Simulation summary

MgO in Fm-3m, N on O's site next to a vacancy of Mg, charge 0, spin 1/2, about Cs symmetry
functional: PBEsol on HSE06 geometries
remark: this charge is never the stable one
net spin magnetization summed over all Mg sites: 0.06 electrons
net spin magnetization summed over all N sites: 0.63 electrons
net spin magnetization summed over all O sites: 0.32 electrons